Calculated properties

Ba₃(BO₃)As (P6₃/mmc, hexagonal) by r²SCAN => electronic contribution to the dielectric constant 4.82, ionic contribution to the dielectric constant 9.33, refractive index n 2.20, birefringence δ 0.012, reflectance in the transparent region below the gap 0.140, clamped-ion polarisability 24.7 Å³ per formula unit
Nb₂PS₁₀ (P2₁2₁2, orthorhombic) by r2SCAN+rVV10 => √⟨u_a²⟩ of S at 298 K 0.113 Å, rms displacement u_rms of S along [010] at T = 298 K 0.135 Å, square root of the c-axis mean-square displacement (MSD) of S at 298 K 0.145 Å
BaCuScS₃ (Cmcm, orthorhombic) by r²SCAN => mean force-constant self-term for Ba 70 N/m, mean force-constant self-term for Cu 74 N/m, mean force-constant self-term for Sc 111 N/m, mean force-constant self-term for S 113 N/m
Sb₂Se₃ (C2/m, monoclinic) by r2SCAN+SOC (remark: The undoped crystal's own electrons and holes change the coefficient by 10 μV/K or more up to 10¹⁸ per cm³ at 600 K and up to 10¹⁹ at 900 K, and the second set's often at heavier doping and lower temperature too. Those values, of which some even have their sign reversed, hang on the gap, and on giving electrons and holes the same relaxation time. r2SCAN usually makes a gap too narrow. HSE06 gives these bands a gap of 0.75 eV) => undoped thermopower S at 300 K with relaxation time inversely proportional to the DOS -738 uV/K, undoped thermopower S at 600 K with relaxation time inversely proportional to the DOS -393 uV/K, undoped thermopower S at 900 K with relaxation time inversely proportional to the DOS -290 uV/K
CuCdAlS3 (Cm) by r²SCAN => mean phonon frequency ⟨ω⟩ for Cu atoms 109 cm^-1, mean phonon frequency ⟨ω⟩ for Cd atoms 99 cm^-1, mean phonon frequency ⟨ω⟩ for Al atoms 320 cm^-1, mean phonon frequency ⟨ω⟩ for S atoms 269 cm^-1
CdSiSb₂ (I4̄2d, tetragonal) by r²SCAN => RMS displacement per Cartesian direction of Si atoms at 0 K 5.1 pm, RMS displacement per Cartesian direction of Si atoms at 300 K 10.6 pm, RMS displacement per Cartesian direction of Cd atoms at 0 K 4.7 pm, RMS displacement per Cartesian direction of Cd atoms at 300 K 14.0 pm, RMS displacement per Cartesian direction of Sb atoms at 0 K 4.0 pm, RMS displacement per Cartesian direction of Sb atoms at 300 K 11.2 pm
Ga₄SnO₈ (C2/m, monoclinic), calculated at 300 K by r²SCAN => a-axis lattice thermal conductivity 9.0 W m⁻¹ K⁻¹, b-direction phonon thermal conductivity k_ph 20 W m⁻¹ K⁻¹, κ_L along c 12 W m⁻¹ K⁻¹
monoclinic BaMo₂TeO₉ by r²SCAN => k²_max (thickness-shear mode) 17.8 %, maximum effective transverse piezoelectric coefficient e_31,f 1.15 C/m², maximum energy harvesting figure of merit 5.1 GPa